| Formula | Space group | observed | Method | Result |
|---|---|---|---|---|
| FeNdTe3 | Pnma | - | r²SCAN+rVV10 | theoretical density 7.27 g cm⁻³; formation energy with respect to competing phases 96 meV atom⁻¹; Fermi-level density of states 0.31 per eV per atom |
| WTa3 | P4/mmm | - | r²SCAN | theoretical density 17.29 g cm⁻³; formation energy with respect to competing phases 8 meV atom⁻¹; cohesive energy Ec 8.01 eV per atom; Fermi-level density of states 0.96 per eV per atom |
| Cu2ZnMnAs2O8 | C2/m | - | r²SCAN+U | theoretical density 5.47 g cm⁻³ |
| RhSiSe3Cl | P21/m | - | r²SCAN+rVV10 | theoretical density 4.68 g cm⁻³; formation energy with respect to competing phases 57 meV atom⁻¹; cohesive energy Ec 4.02 eV per atom |
| FeCuO2 | Pna21 | FeCuO2 (delafossite, R-3m): density 5.41 g/cm³ (natural mineral) | r²SCAN+U | theoretical density 5.27 g cm⁻³; formation energy with respect to competing phases 101 meV atom⁻¹ |
| Ta3N2 | P63/mcm | - | r²SCAN | theoretical density 15.38 g cm⁻³; formation energy with respect to competing phases 239 meV atom⁻¹; cohesive energy Ec 7.61 eV per atom; Fermi-level density of states 0.71 per eV per atom |
| MoZnN2 | P63/mmc | - | r²SCAN | theoretical density 8.05 g cm⁻³; formation energy with respect to competing phases 22 meV atom⁻¹; cohesive energy Ec 4.59 eV per atom |
| BeB2N2 | Pnnm | - | r²SCAN | theoretical density 3.08 g cm⁻³; cohesive energy Ec 5.73 eV per atom |
| Ge5Te3 | R-3m | - | r²SCAN+rVV10 | theoretical density 5.69 g cm⁻³; formation energy with respect to competing phases 122 meV atom⁻¹; cohesive energy Ec 3.41 eV per atom; Fermi-level density of states 0.39 per eV per atom |
| Fe2NiSe3 | Pmmn | - | r²SCAN+rVV10 | theoretical density 5.71 g cm⁻³; formation energy with respect to competing phases 19 meV atom⁻¹; cohesive energy Ec 4.15 eV per atom; Fermi-level density of states 0.62 per eV per atom |
| SnO2 | I4/m | SnO2 (P42/mnm): cohesive energy 1381.1 kJ/mol, or 4.7714 eV per atom (standard enthalpy of atomisation at 298 K); SnO2 (phase not stated): density 6950 kg/m³ (tetragonal) | r²SCAN | theoretical density 5.53 g cm⁻³; formation energy with respect to competing phases 107 meV atom⁻¹; cohesive energy Ec 4.74 eV per atom |
| Ho2S3O12 | C2 | Ho2S3O12 (phase not stated): density 3.83 g/cm³ (296 K, sample not very pure, pycnometry) | r²SCAN+rVV10 | theoretical density 4.72 g cm⁻³ |